hexagonal Al7C3N3 (space group P6_3mc, No. 186), v_{N} (q = 0) center; r2SCAN meta-GGA; change in total supercell magnetisation on introducing a vacancy 0.00 μB
Zn2Al (space group P4/mmm); r2SCAN meta-GGA; enthalpy of formation 0.02 eV atom⁻¹
triclinic Ni16Pt15AuGe7Si24B(001) surface (space group P1, No. 1), spin polarization neglected; r2SCAN meta-GGA; surface formation energy 1.12 J/m^2
rhombohedral CaThN2 (space group R-3m, No. 166); r2SCAN meta-GGA; enthalpy of formation -1.63 eV atom⁻¹
Cu2CdHfS4 (space group I-4), P on S's site; the study of a defect (r2SCAN, against HSE06's band edges); ΔEf of the defect at midgap under optimal growth conditions for its formation 1.55 eV
tetragonal Ru3Al2Ge2 (space group I4/mmm, No. 139); r2SCAN meta-GGA; V/N 13.8 A^3/atom
monoclinic IrP2O6 (space group C2/c, No. 15); r2SCAN+rVV10; compression modulus 49 GPa
orthorhombic B3ON2F (space group Pnma, No. 62); r2SCAN+rVV10; self-trapped hole level depth 0.40 eV; self-trapping energy EST of a hole 0.01 eV